{"formula": "Cu5Sn2Te7", "sg": "C2", "xc": "RPBE", "adsorption energy of H by RPBE [eV]": -0.05, "adsorption energy of OOH by RPBE [eV]": 3.652, "adsorption energy of H less that of OOH by RPBE [eV]": -3.70}
{"formula": "1T-GeTe2", "sg": "P-3m1", "case": "(11-21) face", "xc": "RPBE", "adsorption energy of H by RPBE [eV]": 0.20}
{"formula": "lanthanum iron silicide LaFeSi", "sg": "P4/nmm", "case": "(001) face", "xc": "RPBE", "adsorption energy of H by RPBE [eV]": -0.19, "adsorption energy of NH2 by RPBE [eV]": -0.50, "adsorption energy of H less that of NH2 by RPBE [eV]": 0.31}
{"formula": "beta-LiAsSe2", "case": "(010) face", "xc": "RPBE", "remark": "relaxed again to a volume 13% larger than its try's", "adsorption energy of H by RPBE [eV]": 0.84}
{"formula": "Cd4BeTe5", "sg": "I-4", "case": "(210) surface", "xc": "RPBE", "remark": "relaxed again to a volume 9% larger than its try's", "adsorption energy of H by RPBE [eV]": 1.56}
{"formula": "Mo-Ru compound MoRu3", "sg": "P-6m2", "case": "(0001) face", "xc": "RPBE", "adsorption energy of H by RPBE [eV]": -0.46, "adsorption energy of OH by RPBE [eV]": 0.00, "adsorption energy of H less that of OH by RPBE [eV]": -0.46}
{"formula": "calcium aluminum silicide Ca3Al2Si2", "sg": "Immm", "case": "(001) face", "xc": "RPBE", "adsorption energy of H by RPBE [eV]": 0.13}
{"formula": "Sc5GeTe5", "sg": "C2/m", "case": "(010) face", "xc": "RPBE", "adsorption energy of H by RPBE [eV]": 0.37}
{"formula": "Ni6SiAs", "sg": "P4/mmm", "case": "(112) face", "xc": "RPBE", "adsorption energy of H by RPBE [eV]": -0.702, "adsorption energy of CO by RPBE [eV]": -1.68, "adsorption energy of H less that of CO by RPBE [eV]": 0.98}
{"formula": "Eu-Au-Hg compound EuAu2Hg", "sg": "Cmcm", "case": "(110) face", "xc": "RPBE", "remark": "relaxed again to a volume 8% larger than its try's", "adsorption energy of H by RPBE [eV]": 0.39}
{"formula": "Ba2ZnS3", "sg": "Pnma", "case": "(013) surface", "xc": "RPBE", "adsorption energy of H by RPBE [eV]": 1.45}
{"formula": "palladium sulfide Pd6S", "sg": "P-31c", "xc": "RPBE", "adsorption energy of H by RPBE [eV]": -0.53}
{"formula": "FeCoB", "sg": "Fmmm", "case": "(131) surface", "xc": "RPBE", "adsorption energy of H by RPBE [eV]": -0.50, "adsorption energy of N by RPBE [eV]": -0.28, "adsorption energy of H less that of N by RPBE [eV]": -0.222}
{"formula": "Y-Pt-Ga compound Y2PtGa3", "sg": "Cm", "case": "(20-1) face", "xc": "RPBE", "adsorption energy of H by RPBE [eV]": -0.33}
{"formula": "La-Rh-Sn compound LaRhSn", "sg": "P-62m", "case": "(11-21) face", "xc": "RPBE", "adsorption energy of H by RPBE [eV]": -0.29, "adsorption energy of CO by RPBE [eV]": -1.429, "adsorption energy of H less that of CO by RPBE [eV]": 1.14}
{"formula": "CsCl-type NiIn", "case": "(110) face", "xc": "RPBE", "adsorption energy of H by RPBE [eV]": -0.11, "adsorption energy of OH by RPBE [eV]": 0.45, "adsorption energy of H less that of OH by RPBE [eV]": -0.56}
{"formula": "calcium ruthenium phosphide Ca5Ru19P12", "sg": "P-62m", "case": "(10-10) face", "xc": "RPBE", "adsorption energy of H by RPBE [eV]": -0.748}
{"formula": "titanium oxide Ti3O", "sg": "P-31c", "xc": "RPBE", "adsorption energy of H by RPBE [eV]": -0.89}
{"formula": "Ni2GaO4", "sg": "Fd-3m", "case": "(100) surface, slab: large", "xc": "RPBE", "adsorption energy of H by RPBE [eV]": -1.08}
{"formula": "Ruddlesden-Popper Sr3Fe2O6", "sg": "I4/mmm", "case": "(101) face", "xc": "RPBE", "adsorption energy of H by RPBE [eV]": -0.69}
{"formula": "Sc-Mg-Al compound Sc3Mg4Al", "sg": "Immm", "case": "(001) face", "xc": "RPBE", "adsorption energy of H by RPBE [eV]": -0.93}
{"formula": "AuCu3-type GdSn3", "case": "(111) face", "xc": "RPBE", "adsorption energy of H by RPBE [eV]": 0.50, "adsorption energy of OH by RPBE [eV]": -0.61, "adsorption energy of H less that of OH by RPBE [eV]": 1.11}
{"formula": "VSiAs", "sg": "P4/nmm", "case": "(001) face", "xc": "RPBE", "adsorption energy of H by RPBE [eV]": 0.13}
{"formula": "Ca-Cu-In compound CaCuIn4", "sg": "Cmcm", "case": "(112) face", "xc": "RPBE", "remark": "relaxed again to a volume 9% larger than its try's", "adsorption energy of H by RPBE [eV]": -0.01}